Simulation summary

Ba2SrMg3 (P4/mmm)
functional: r²SCAN
elastic shear modulus: 11.5 GPa
Young's modulus E: 28.5 GPa
transverse contraction ratio: 0.23
theoretical density: 2.99 g/cm^3
bulk modulus: 17.9 GPa
universal anisotropy factor A_U: 2.0

Cs2CuBr7 (I4/mmm)
functional: r²SCAN+rVV10
elastic shear modulus: 7.9 GPa
Young's modulus E: 20.4 GPa
transverse contraction ratio: 0.30
theoretical density: 4.37 g/cm^3
bulk modulus: 16.7 GPa
universal anisotropy factor A_U: 2.8

monoclinic Cs-Rb-Zn-Sn compound CsRbZnSn (P2_1/m)
functional: r²SCAN
elastic shear modulus: 5.9 GPa
Young's modulus E: 15.3 GPa
transverse contraction ratio: 0.31
theoretical density: 4.02 g/cm^3
bulk modulus: 13.4 GPa
universal anisotropy factor A_U: 3.0

monoclinic Ca-Sc compound CaSc5 (Cm)
functional: r²SCAN
elastic shear modulus: 29.3 GPa
Young's modulus E: 72.5 GPa
transverse contraction ratio: 0.24
theoretical density: 2.72 g/cm^3
bulk modulus: 46.0 GPa
universal anisotropy factor A_U: 0.20

trigonal copper scandium gallium oxide (Cu2ScGaO4) (P-3m1)
functional: r²SCAN
elastic shear modulus: 53.9 GPa
Young's modulus E: 145 GPa
transverse contraction ratio: 0.35
theoretical density: 5.37 g/cm^3
bulk modulus: 150 GPa
universal anisotropy factor A_U: 2.6

orthorhombic yttrium gold silicide (Y3Au4Si4) (Immm)
functional: r²SCAN
elastic shear modulus: 60.8 GPa
Young's modulus E: 156 GPa
transverse contraction ratio: 0.28
theoretical density: 8.96 g/cm^3
bulk modulus: 117 GPa
universal anisotropy factor A_U: 0.17

trigonal hafnium zirconium carbide (HfZrC) (P3m1)
functional: r²SCAN
elastic shear modulus: 58.7 GPa
Young's modulus E: 154 GPa
transverse contraction ratio: 0.31
theoretical density: 9.20 g/cm^3
bulk modulus: 135 GPa
universal anisotropy factor A_U: 7.4

orthorhombic lithium magnesium vanadium oxide (LiMgVO4) (Cmcm)
functional: r²SCAN
elastic shear modulus: 60.6 GPa
Young's modulus E: 152 GPa
transverse contraction ratio: 0.26
theoretical density: 3.24 g/cm^3
bulk modulus: 104 GPa
universal anisotropy factor A_U: 0.27